Simulation summary

Calculations on the gas-phase oxidative addition Ir(EtCp) + CH3CH2I → Ir(C2H5)(EtCp)I with ωB97X-D3(BJ) yield a product Mayer bond order for the broken carbon–iodine bond of 0.00 and a MBO of the newly formed Ir–I bond in the product of 0.81.